Q: What does r2SCAN ΔSCF on r2SCAN+rVV10 geometries give for a Ru atom (bonded to 4 O) of intact adsorbed RuO4 on bare InP(110) (coverage 0.68 per nm²) (remark: not checked against measurements; partly dissociated, with a bond stretched by over 18%; at best metastable, as a reacted form is lower; less sure for a transition metal in a compound)?
A: The Ru 3d5/2 initial-state shift vs. Ru bound to 4 O in RuO₄(g) is -5.27 eV.